First-principles data

When the gas-phase dissociation Rh(thd)(CO) → Rh(CO) + thd (thd: 2,2,6,6-tetramethyl-3,5-heptanedionato) is calculated with r2SCAN-D4//ωB97X-D3(BJ) (remark: not checked against measurements), the BDE at 0 K is 3.78 eV.
We ran DFT (r2SCAN) on the (116)[1-10] symmetric tilt boundary (Σ19) in a bcc tantalum bicrystal and found that its r_max of interstitial sites (site centre to nearest nucleus) is 2.10 angstrom.
When the gas-phase dissociation V(OiPr) → V + OiPr is calculated with PBE0-D3(BJ)//ωB97X-D3(BJ) (remark: not checked against measurements; a ground state's spin is unsure), the BDE at 0 K is 4.20 eV.
When an isolated pair of neutral C and Re atoms (lowest electronic state found, head-on collision, by centre-of-mass energy) is calculated with scalar-relativistic r2SCAN (remark: not checked against measurements; lacks spin-orbit coupling, which matters here), the distance of closest approach r0 at E = 1 eV is 1.303 angstrom, the distance of closest approach r0 at E = 3 eV is 1.267 angstrom, the distance of closest approach r0 at E = 10 eV is 1.178 angstrom, the distance of closest approach r0 at E = 30 eV is 1.038 angstrom and the distance of closest approach r0 at E = 100 eV is 0.838 angstrom.
We ran r2SCAN+rVV10//rev-vdW-DF2 on Al–O bond scission of AlO* to Al* + O* over Mo(110) (remark: this method puts whole depositions too far uphill) and found that its surface reaction energy ΔE, each adsorbate in its own cell is -0.33 eV.
When an isolated Br⁰–Lu⁰ atom pair (lowest electronic state found, relative to the separated-atom limit) is calculated with scalar-relativistic Hartree-Fock (remark: not checked against measurements), the two-body interaction energy at 1.4 Å separation is 40.77 eV, the two-body interaction energy at 1.5 Å separation is 26.92 eV, the two-body interaction energy at 1.6 Å separation is 17.26 eV, the two-body interaction energy at 1.8 Å separation is 5.606 eV, the two-body interaction energy at 2 Å separation is -0.183 eV and the two-body interaction energy at 2.2 Å separation is -2.896 eV.
When a single Sb atom inserted into an amorphous SiCN:H network with 39 at.% H (for q = -1, averaged over cells with only the lowest-energy site of each counted) is calculated with DFT (r2SCAN) (remark: the glass is a bond-switching model), the Bader effective charge of Sb, positive for electron loss is -0.04 e and the total spin moment M_tot is 0 Bohr magnetons.
When GaN (wurtzite), Sr content 8.33% and Ti content 8.33% of cation sites (zero external stress, random alloy modelled by one Ga40Sr4Ti4N48 SQS) is calculated with hybrid DFT (HSE06) (remark: this method missed its lab check), the calculated band gap Eg (counting any defect levels) is 2.78 eV.
When the gas-phase reaction [ScMe3]2 → 2 ScMe3 is calculated with a collision-limit estimate on ωB97M(2)//PBE0-D3(BJ) (remark: not checked against measurements), the upper-limit estimate of log10(k∞ / s⁻¹) at T = 200 °C is -4.0, the upper-limit estimate of log10(k∞ / s⁻¹) at T = 300 °C is 0.2 and the upper-limit estimate of log10(k∞ / s⁻¹) at T = 400 °C is 3.2.
We ran r2SCAN+rVV10 on a Cl atom (in Cl3MoO; bonded to Mo; one of 3 alike) of reacted MoOCl4 (split into Cl3MoO (on O) and Cl (on Si)) on a-SiO2 with F coverage of 4.1 nm⁻² (at a coverage of 0.69/nm²) (remark: one small patch, and a learned potential made the glass; the surface is metastable, as it has a lower form; other products may be lower) and found that its r(Cl-Mo) is 2.29 angstrom and its vertical offset Δz from the highest non-H atom of the pre-adsorption surface is 1.5 angstrom.
When the gas-phase reaction SiF2I2 → SiF2 + I2 is calculated with rev-vdW-DF2//PBE0-D3(BJ) (remark: the same calculation in ωB97M-V missed its lab check on main-group barriers), the activation enthalpy at 298 K (one step) is 274.4 kJ/mol.
When the decomposition of adsorbed Al(N(CH3)2)F to surface-bound Al(N(CH3)2) and an adsorbed fluorine atom on the Al/Rh-terminated (110) surface of RhAl is calculated with harmonic transition-state theory on RPBE//rev-vdW-DF2, the log10 k_fwd (s⁻¹) at 200 °C is 5.1, the log10 k_fwd (s⁻¹) at 300 °C is 6.7, the log10 k_fwd (s⁻¹) at 400 °C is 7.7 and the 300 °C reverse rate constant per site at unit coverages, log10(k/s⁻¹) is 10.8.
When ScAuSi in P-6m2 (r²SCAN geometry) is calculated with DFT (r2SCAN), the a-axis ρ₀λ figure of merit in the constant-mean-free-path approximation is 107 ×10⁻¹⁶ Ω m², the ρ₀λ product along c (constant mean free path approximation) is 121 ×10⁻¹⁶ Ω m² and the ρ·λ (constant-MFP model, with ρ taken as 3/Tr σ) is 112 ×10⁻¹⁶ Ω m².
When a Zn atom (bonded to 5 O; to 4 O without the defect; 2.72 Å from the defect) at interstitial H (charge -1; as a hydroxyl; nearest metals Zn at 2.3 Å, Zn at 2.4 Å, Zn at 2.5 Å, Zn at 2.7 Å and Zn at 2.9 Å) in amorphous In-Zn-O with In:Zn = 1:3 is calculated with DFT (r2SCAN) (remark: not checked against measurements; a learned potential made the glass; it may ionize in a larger cell; metals trap two of the electrons, and in HSE06 such forms are almost never as stable as charge +1; includes a lasting rearrangement of the glass; without the cell's charged background, about 0.2 eV higher per unit of positive charge; with the core hole its sign may differ), the Zn 1s XPS binding energy shift (initial-state approximation) referenced to the mean of all Zn sites in the defect-free film is -0.42 eV and the initial-state Zn 1s core-level shift (CLS) from the same atom's binding energy in the pristine structure is -0.16 eV.
When the gas-phase dissociative electron attachment e⁻ + CNMe → CH2NC⁻ + H (parent molecule: methyl isocyanide) is calculated with B2GP-PLYP-D3(BJ)//ωB97X-D3(BJ) (remark: not checked against measurements), the thermodynamic threshold energy at 0 K is 2.92 eV.
We ran r2SCAN+rVV10 on the reaction Si-O + H2 → Si-H + H-O of one molecule with one Si-O bond in organosilicate glass (SiCOH) with CH3/Si = 1 (Si22C22O33H66 model) (mean of representative bonds, n = 3) (remark: barely checked against measurements; the glass is a bond-switching model; probably about 0.2 eV too low, to judge by coupled cluster on molecules) and found that its energy of the activated complex relative to the free gas and the bare glass is 2.68 eV and its barrier height from the molecule's lowest-energy configuration adjacent to the bond is 2.62 eV.
We ran rev-vdW-DF2//r2SCAN+rVV10 on the reaction Hf(NMe2)4 → C8H23HfN4* + H* (by C-H scission; Hf(NMe2)4 = tetrakis(dimethylamido)hafnium) at a full inhibitor layer of methanethiol (bound by MeSH → CH3S* + ½ H2; 8.1 per nm²) on bare tungsten(110) (lateral cell area: 1.48 nm²) (remark: not checked against measurements) and found that its apparent activation energy relative to the separated reactants is 2.88 eV, its activation energy from the adsorbed state is 3.52 eV and its ETS(inhibited) − ETS(uninhibited), each at its best site is 5.92 eV.
When the reaction Ru(C6H6)(chd) → Ru(C6H6)* + chd (Ru(C6H6)(chd) = (benzene)(1,3-cyclohexadiene)ruthenium) on Cu2O(100) with a bridging OH density of 5.6 nm⁻², as a model of the native oxide on Cu (A = 1.43 nm², P = 10 Pa) is calculated with transition-state theory on rev-vdW-DF2//r2SCAN+rVV10 (remark: this method missed its lab check on sticking probabilities; a lower path may exist; from a constrained structure, not a true saddle; with estimated vibrations), the log10 of the site-normalized net reaction rate in s⁻¹ at 150 °C, with competing channels neglected is -26.7, the log10 of the site-normalized net reaction rate in s⁻¹ at 250 °C, with competing channels neglected is -22.0, the log10 of the site-normalized net reaction rate in s⁻¹ at 350 °C, with competing channels neglected is -18.7 and the log10 of the site-normalized net reaction rate in s⁻¹ at 450 °C, with competing channels neglected is -16.4.
We ran r2SCAN-D4//ωB97X-D3(BJ) on gaseous CrO2(OH) (name: hydroxodioxochromium) (remark: not checked against measurements) and found that its anion vertical detachment energy is 2.63 eV.
When the bcc Mo(110) / 3 atomic planes of Ta-terminated rock-salt TaN(111) / CsCl-type NiAl(110) junction (bottom layer first, near-coincidence cell with 6, 5 and 4 surface unit cells, strain no more than 3.6%, twist angles between neighbouring crystals' close-packed directions θ1 = 19°, θ2 = 25°) is calculated with DFT (r2SCAN) (remark: an idealized interface), the d_int (lower Mo to TaN) is 2.37 angstrom, the d_min(Mo-N) between the bottom Mo and the TaN is 3.67 angstrom and the d_min(Mo-Ta) between the bottom Mo and the TaN is 2.61 angstrom.
When wurtzite Al0.75Sc0.25N with In on 16.7% of the cation sites (stress-free, one quasi-random Al28Sc12In8N48 cell) is calculated with r2SCAN+rVV10, the ECN(Al) is 4.0, the average bond distance of Al to its bonded neighbors is 1.909 angstrom, the ECN(In) is 4.0, the average bond distance of In to its bonded neighbors is 2.130 angstrom, the ECN(Sc) is 4.0 and the average bond distance of Sc to its bonded neighbors is 2.083 angstrom.
We ran DFT (r2SCAN) on a Zn atom (bonded to 4 O; 3.92 Å from the defect) at an O vacancy holding one H (charge +1; as H on metal; the missing O was bonded to 2 In and 2 Zn; nearest metals Zn at 1.9 Å, In at 2.1 Å, In at 2.9 Å, Zn at 3.1 Å and Ga at 3.1 Å) in non-crystalline In–Ga–Zn oxide with [In]:[Ga]:[Zn] = 3:1:2 (remark: such values missed their lab check; a learned potential made the glass) and found that its nuclear quadrupole coupling constant C_Q of ⁶⁷Zn is 28.3 MHz and its η (EFG) is 0.82.
We ran r2SCAN+rVV10 on the reaction [C2H5O]* + Hf(NEtMe)4 → NEtMe* + [C2H5O]Hf(NEtMe)3 (Hf(NEtMe)4 = tetrakis(ethylmethylamido)hafnium) at a full inhibitor layer of ethanol (bound by EtOH → C2H5O* + ½ H2; 5.7 per nm²) on bare ruthenium(0001) (lateral cell area: 1.57 nm²) (remark: an unconfirmed saddle) and found that its qB(reacting Ru, TS) from Bader charge analysis is 0.21 e, its qB(reacting O, TS) from Bader charge analysis is -1.26 e, its qB(reacting Hf, TS) from Bader charge analysis is 2.48 e and its qB(reacting N, TS) from Bader charge analysis is -1.12 e.
We ran ωB97X-D3(BJ) on the product complex of the gas-phase reaction Al(CH3CH(CH3)O)(CH3)2 + Si(OH)(OSiH3)3 → Al(CH3CH(CH3)O)(CH3)(OH) + Si(CH3)(OSiH3)3 (singlet; second reactant: a molecular model of a lone silanol; surface modeled: silica) and found that its distance between the Al and C atoms whose bond is broken in the reaction is 3.43 angstrom, its Al-C Mayer bond order (bond broken by the reaction) is 0.03, its distance between the Si and O atoms whose bond is broken in the reaction is 3.83 angstrom, its Si-O Mayer bond order (bond broken by the reaction) is 0.00, its aluminum–oxygen distance for the bond that the reaction forms is 1.72 angstrom and its Mayer bond order of the Al–O bond formed in the reaction is 1.24.